Task: estimate the r2SCAN meta-GGA result for Li2Ca3AgPb3 (space group P-6m2).
Answer: cell volume per atom 26 Å^3/atom

Task: estimate the DFT (PBEsol) result for Dy3Sc2S6 (space group C2/m) (wavelength: 555, thickness: 200).
Answer: reflectance difference between polarizations at 555 nm 4 points

Task: estimate the HSE06 hybrid DFT result for CuCdAsSe4 (space group #82).
Answer: calculated E_gap 1.2 eV

Measurements on AgFeSe2 (phase not stated) find a band gap of 0.3 eV.
Task: estimate the r2SCAN meta-GGA result for AgFeSe2 (space group #33).
Answer: calculated E_gap 0.6 eV

Q: What does r2SCAN meta-GGA give for neptunium trisulfide (space group #11)?
A: The crystal density is 5.59 g/cm3, the decomposition energy (negative if stable) is -55 meV atom⁻¹ and the energy of cohesion is 4.76 eV/atom.

In experiments on SnSe (orthorhombic, Pnma), the density is 6.179 g/cm³ (300 K).
Q: What does HSE06+D3 give for stannous selenide (space group #166)?
A: The crystal density is 6.12 g/cm3.

Q: What does r2SCAN meta-GGA give for PbLu2S4 (space group #62)?
A: The E_f is -1.9 eV/atom.

Task: estimate the r2SCAN meta-GGA result for ScAlCO (space group P63mc).
Answer: magnetization M 0.0 Bohr magnetons per atom

In the lab, BaSnS2 (P21/c) shows a band gap of 2.4 eV (monoclinic).
Q: What does DD-r2SCANH with spin-orbit coupling give for BaSnS2 (space group #14)?
A: The calculated E_gap is 2.7 eV.

Q: What does DD-r2SCANH with spin-orbit coupling give for CsClF2 (space group #166)?
A: The calculated E_gap is 9.2 eV.

Q: What does HSE06 hybrid DFT give for BaZnSbF (space group #129)?
A: The calculated minimum direct energy gap is 0.11 eV.

Q: What does r2SCAN meta-GGA give for NaLi2PH2 (space group #26)?
A: The decomposition energy (negative if stable) is 51 meV atom⁻¹ and the energy of cohesion is 2.49 eV/atom.

Q: What does r2SCAN+U give for Li3CoF5 (space group #4)?
A: The crystal density is 3.48 g/cm3 and the decomposition energy (negative if stable) is 36 meV atom⁻¹.

Task: estimate the r2SCAN, from the Fermi surface result for SrNi2Si2 (space group #139).
Answer: mean intraband plasma frequency 5.34 eV

Q: What does rev-vdW-DF2 give for As2O (space group Pmn21)?
A: The E_f is -0.5 eV/atom.

Task: estimate the r2SCAN+D4 result for NiAs-type zirconium monotelluride.
Answer: magnetization M 0.0 Bohr magnetons per atom

Q: What does r2SCAN meta-GGA give for HfSeS (space group #156)?
A: The magnetization M is 0.0 Bohr magnetons per atom.

Task: estimate the r2SCAN meta-GGA result for RbNbB2O6 (space group #31).
Answer: E_f -2.7 eV/atom

Task: estimate the r2SCAN+rVV10 result for Y2Co2I (space group #194).
Answer: crystal density 6.03 g/cm3, decomposition energy (negative if stable) 13 meV atom⁻¹, energy of cohesion 4.60 eV/atom and density of states at the Fermi level 0.31 per eV per atom

Q: What does r2SCAN meta-GGA give for YNi2P2 (space group #139)?
A: The cell volume per atom is 14 Å^3/atom.

Task: estimate the r2SCAN+rVV10 result for LiGa2Ge2 (space group #156).
Answer: E_f -0.1 eV/atom

Task: estimate the HSE06 hybrid DFT result for NaAgAl2Cl8 (space group #82).
Answer: calculated E_gap 5.2 eV

Q: What does a calculation of effective masses (r2SCAN on HSE06+D3's structure, without spin-orbit coupling) give for Sc3AsSe2Br2 (space group #71)?
A: The effective hole mass m_h* along the direction of smallest mass is 0.19 m_0, the energy separation to the next band at the valence band maximum is 0.21 eV, the smallest splitting between the lowest and next conduction bands near the conduction band minimum is 0.17 eV, the minimum energy spacing between the highest and second-highest valence bands near the band edge is 0.15 eV and the larger of mean m_e* and mean m_h* at the r²SCAN level is 0.68 m_0.

Q: What does r2SCAN+U give for LiMnBr3 (space group R-3)?
A: The effective hole mass m_h* along the direction of smallest mass is 2.89 m_0 and the energy separation to the next band at the valence band maximum is 0.27 eV.